Computed values

amorphous form of InGaZnO4, O atom (neighbours Ga at 1.82 Å (which has 4 O), Zn at 2.01 Å (4 O), In at 2.06 Å (4 O); 2.95 Å from the defect) at an O vacancy (charge +1; the missing O was bonded to 3 In and 1 Ga; nearest metals In at 2.1 Å, In at 2.2 Å, In at 2.3 Å, Ga at 2.3 Å and Ga at 3.3 Å) | HSE06 on r2SCAN geometries (remark: a learned potential made the glass; it may ionize in a larger cell; this form is never the stable one in HSE06) | local s spin magnetization inside the PAW sphere 0.004 electrons | α minus β p-electron population in the atom's PAW sphere 0.039 electrons